DFT results

At the rev-vdW-DF2 level, the TS for inward diffusion of N into the stepped Ru(10-15) surface (4.9 nitrogen adatoms per square nanometer (5 per cell), all left on the surface but the most weakly bound, which is between its best surface site and its best buried site no deeper than 2.15 Å) shows a height of N relative to the top atomic plane of the clean surface of -0.68 angstrom, a distance between N and the closest Ru atom of 1.84 angstrom, a distance between N and its nearest N neighbour in the adsorbed layer of 2.92 angstrom and an atoms-in-molecules (AIM) charge of nitrogen of -0.91 e.